DFT results

- adsorbed PtCl2(CO)2 on the Si-terminated (011) facet of PtSi (axes chosen so that b < a < c): rev-vdW-DF2 (remark: a pose with a barely broken bond is lower; some starts fell apart, so it may be short-lived) longest platinum-chlorine bond length in the adsorbate 2.65 Å